* tetragonal Al1 Mo1 Ti2 (space group P4/mmm, tetragonal), (110) surface, 13.7 Å film: HSE WF 4.60 eV
* trigonal Ag2 Br6 Rh1 (space group P-31m, trigonal), 2D sheet, 1 layer: r²SCAN+rVV10 WF 6.49 eV
* tetragonal Mo1 Ni1 P2 Sr1 (space group I-4m2, tetragonal), (100) surface, 7.8 Å film: r²SCAN WF 4.00 eV
* Y2PdGe (space group Amm2), (010) surface, 5.8 Å film: GGA-PBEsol WF 3.64 eV
* tetragonal Co1 Pt2 (space group I4/mmm, tetragonal), (110) surface, 9.6 Å film: HSE WF 5.10 eV
* C4 Ti2 V1 W1, film with its surfaces parallel to the (11-20) planes, about 8 Å thick, with Hf for the outermost Ti: HSE WF 3.74 eV
* monoclinic F3 N2 O1 Sr6 (space group C2/m, monoclinic), (010) surface, 11.1 Å film: AM05 WF 1.05 eV
* rhombohedral C4 Ti1 V1 Zr2 (space group R3m, rhombohedral), (11-20) surface, 4.7 Å film: GGA-PBEsol WF 3.80 eV